First-principles data

At the DFT-HSE06 level, the Si-O• defect near the SiO₂/Si(001) interface in interface model 2 (3.8 Å into the amorphous SiO2 from interface 2, Fermi level at the VBM of Si, against H2 molecules) (remark: one site in one model; its depth differs with its charge; not checked against measurements) shows a defect formation energy at charge -1, measured from the H-passivated configuration of the site of 2.77 eV.